Within DFT-PBE, Nb2CN in P-3m1, trigonal (P-3m1 order with 25% unlike pairs) (remark: doubtful: it includes the strain energy of another functional's geometry) is found to have an energy relative to the P-3m1 order with 8% unlike pairs of -23.16 meV/atom.